First-principles data

monoclinic HfO₂ (space group No. 14), vacancy–titanium complex (V(O)–Ti(Hf)), charge -2, spin 1, on the O site with 4 Hf at a mean 2.20 Å, about C1 symmetry, nucleus: Hf with 6 O at 2.03 to 2.26 Å, 3.41 Å from the atom with the most spin by DD-PBE0 on HSE06 geometries (remark: hardly checked against measurements for such a metal; the isotropic part lacks core polarization) => ¹⁷⁷Hf Fermi contact hyperfine interaction -5.02 MHz, ¹⁷⁷Hf dipolar HFC A_dip (A∥ = A_iso + 2A_dip) -0.21 MHz